DFT results

LDA (VWN) run on HfZrSe2Te2 (P2/m, monoclinic), free-standing 2D crystal, 2 layers finished: density of states within about 0.2 eV of the Fermi level = 0.205 states/eV per atom
PBE run on C14 Laves phase TiFe2 (P63/mmc, hexagonal), Mo replacing Fe (site 2 of 2), 4.17% Mo (remark: doubtful: the average over energy may be far from the value at the Fermi level itself, and can even change the other way) finished: density of states within about 0.4 eV of the Fermi level = 1.150 states/eV per atom
PBEsol run on Ge11Si (P1), Sb substituting for Ge (site 3 of 11), 1 in 22 (remark: doubtful) finished: substitution energy = 0.55 eV
PBE run on (110) zinc blende gallium mononitride surface, 11.1 Å film finished: electron affinity = 4.15 eV; vs experiment: GaN (P63mc): electron affinity 4.1 eV (n-type)
LDA run on TiPtSe2Te2 (Cm, monoclinic) finished: density of states within about 0.2 eV of the Fermi level = 0.246 states/eV per atom
LDA run on In6AlP7 (I-4m2), neutral P vacancy (site 3 of 4), 28-atom cell finished: mean outward shift of the defect site's first shell of neighbours = -0.143 Å, largest shift of a host atom = 0.693 Å
PBE+rVV10L run on (001) Ti2Ag surface (I4/mmm, tetragonal), 11.8 Å film finished: work function = 4.16 eV
HSE06 run on Pb2SSe, free-standing 2D crystal (remark: doubtful) finished: electron affinity = 2.69 eV
SevenNet-l3i5+D3(BJ) (machine-learned potential) run on YSc2In2N5 (R-3m, rhombohedral), neutral vacancy on the N sublattice (next to 6 Sc), 30-atom cell, from the pure elements finished: defect formation energy = 4.16 eV
optB88-vdW run on (11-20) HfZrN2 surface (P-6m2, hexagonal), 6.3 Å film (remark: doubtful: it includes the strain energy of another functional's geometry) finished: surface energy = 2.73 J/m2
PBE+D3(BJ) run on ferroelectric sodium nitrite finished: computed band gap = 2.45 eV; vs experiment: optical gap 3.14 eV (293 K)
PBE run on CoAg2Al5 (P-3m1, trigonal), Ge replacing Al (next to 3 Ag and 9 Al), 1 in 20 finished: density of states within about 0.4 eV of the Fermi level = 0.438 states/eV per atom, spin polarisation near the Fermi level = -10.90 %, net spin moment of the cell = 2.493 μB, largest spin moment on one atom = 0.670 μB
PBEsol run on (11-20) Al2AsBi surface (P3m1, trigonal), 4.2 Å film finished: computed band gap = 1.54 eV
r2SCAN+D3(BJ) run on HfZr2TiSe8 (P2/m, monoclinic), free-standing 2D crystal, 2 layers finished: cleavage energy = 0.37 J/m2
SCAN run on GST-124 (R3m, rhombohedral), free-standing 2D crystal, 2 layers (remark: doubtful: the gap is so narrow that the bands may be crossed or inverted) finished: computed band gap = 0.02 eV
PBE run on TiC (P63/mmc), P substituting for C, 1 in 16 finished: lattice constant a = 3.654 Å, lattice constant c = 4.326 Å, mean distance from the doped site to its 5 nearest neighbours = 2.295 Å, change in volume per atom = 3.161 %